Simulation summary

V₂Ga₃ [C2/m], lattice parameters set to V₂Al₃ values
functional: SevenNet-l3i5 (machine-learned potential)
remark: doubtful: it relaxed to a cell whose proportions differ from the given one's by over 8%
lowest optical phonon at the zone centre (negative if imaginary): 114.4 cm⁻¹

Li₃TlI₄ [Cmmm]
functional: r2SCAN
theoretical band gap: 3.06 eV

Ge₂STeSe₂ [Cm]
functional: r2SCAN+D3(BJ)
remark: doubtful
hole mass (harmonic mean over directions): 1.759 m_e

InBiS₃ [C2/m]
functional: TASK
electron effective mass: 0.68 m_e

rhombohedral perovskite PrNiO₃
functional: optB88-vdW+U+SOC
density of states within about 0.4 eV of the Fermi level: 0.321 states/eV per atom
largest spin moment on one atom: 1.859 μB
largest orbital moment on one atom, in size: 0.373 μB

lithium hexachlorohafnate (Li₂HfCl₆) [R-3], -3% strain along the [11-20] axis, no transverse cell relaxation
functional: rVV10
remark: without LO-TO splitting
highest zone-center phonon: 328 cm-1

NaZrS₂ [R-3m]
functional: OFR2
density of states within about 0.2 eV of the Fermi level: 0.393 states/eV per atom
mean Fermi velocity: 5.165 10⁵ m/s

WPt2Al [P4/mmm]
functional: PBEsol
remark: without LO-TO splitting
highest zone-center phonon: 322 cm-1

ZrTiMoN₃ [Imm2]
functional: MACE-MPA-0 (machine-learned potential)
volume: 10.7 Å³/atom

Sr3PbSe4 [P4/mmm], -1% biaxial strain in the (001) plane
functional: PBEsol
remark: doubtful
static dielectric constant: 30.1

Fe₅NiGa₂ [I4/mmm]
functional: r2SCAN
formation energy: -0.14 eV/atom

Ta₃Cr₂ [I4/mmm], lattice parameters set to Ta₃Mo₂ values
functional: r2SCAN
lowest optical phonon at the zone centre (negative if imaginary): 30.41 cm⁻¹

dipotassium ditelluride (KTe) [Pbam]
functional: r2SCAN
theoretical band gap: 1.00 eV

Li₃H₃N₂ [Pm]
functional: r2SCAN
lattice constant a: 3.686 Å
lattice constant b: 3.400 Å
lattice constant c: 5.173 Å
density: 1.328 g/cm³
mean distance to the nearest neighbour: 1.396 Å
β of the conventional cell: 90.29 °

ordered Cd₀.₅Mg₀.₅Se [P4/mmm], lattice parameters set to CdMgS₂ values
functional: PBEsol
lowest optical phonon at the zone centre (negative if imaginary): 32.96 cm⁻¹

KInCl3 [R3], +1% biaxial strain in the (0001) plane, other dimensions held
functional: HSEsol
theoretical smallest direct gap: 3.404 eV